| compound | space group | functional | volume [Å³ per atom] |
|---|---|---|---|
| Zr2MoWGe4Si4 | C222 | PET-OMat-S (machine-learned potential) | 15.9 |
| orthorhombic magnesium gallate | Cmcm | PBE0-1/3 | 9.2 |